MgCuSn in F-43m, neutral B interstitial, 24-atom cell; PBEsol; electronic DOS in a window of about ±0.4 eV centered on the Fermi energy: 0.306 states/eV per atom
rutile-type chromium(IV) oxide, Va_Cr^{0}, 24-atom cell; PBE; electronic DOS in a window of about ±0.4 eV centered on the Fermi energy: 0.372 states/eV per atom; spin polarisation near the Fermi level: 86.79 %; total spin moment ms of the cell: 10 μB; largest atomic spin magnetic moment: 1.912 μB
NbMoS4, atomically thin sheet; r2SCAN+rVV10 (remark: doubtful); electronic DOS in a window of about ±0.4 eV centered on the Fermi energy: 0.429 states/eV per atom
HfNbCN in R3m, No. 160, Hf_Nb^{0}, 28-atom cell; PBE; electronic DOS in a window of about ±0.4 eV centered on the Fermi energy: 0.288 states/eV per atom
Hf3CN2 in P2/m, No. 10; r2SCAN; electronic DOS in a window of about ±0.4 eV centered on the Fermi energy: 0.244 states/eV per atom
TlPb in R-3m, Ga substituting for Tl, 25% Ga; LDA; electronic DOS in a window of about ±0.4 eV centered on the Fermi energy: 0.438 states/eV per atom
Ni3AgIn8 in P422, No. 89; PBEsol; electronic DOS in a window of about ±0.4 eV centered on the Fermi energy: 0.503 states/eV per atom
LiInTaNbN4 in F222, No. 22; PBE; electronic DOS in a window of about ±0.4 eV centered on the Fermi energy: 0.295 states/eV per atom
fluorite-type nickel disilicide, Va_Ni^{0}, 24-atom cell; LDA; electronic DOS in a window of about ±0.4 eV centered on the Fermi energy: 0.283 states/eV per atom
ordered WGe0.75Si1.25 in Cm, No. 8; r2SCAN+SOC; electronic DOS in a window of about ±0.4 eV centered on the Fermi energy: 0.141 states/eV per atom
Nb2CAs MAX phase in P63/mmc, No. 194, Va_As^{0}, 32-atom cell; vdW-DF-cx; electronic DOS in a window of about ±0.4 eV centered on the Fermi energy: 0.402 states/eV per atom
VW4Ge3Si7 in Cm, No. 8, Va_Si^{0} (site 3 of 7), 30-atom cell; r2SCAN; electronic DOS in a window of about ±0.4 eV centered on the Fermi energy: 0.368 states/eV per atom
Nb in Im-3m; PBE; electronic DOS in a window of about ±0.4 eV centered on the Fermi energy: 1.388 states/eV per atom
HfZr2N3 in Immm, No. 71; LDA; electronic DOS in a window of about ±0.4 eV centered on the Fermi energy: 0.323 states/eV per atom
La2FeCoSi2 in P-4m2, No. 115; PBE; electronic DOS in a window of about ±0.4 eV centered on the Fermi energy: 0.660 states/eV per atom
Zr3CN in R3c, No. 161, Va_N^{0}, 30-atom cell; PBEsol; electronic DOS in a window of about ±0.4 eV centered on the Fermi energy: 0.617 states/eV per atom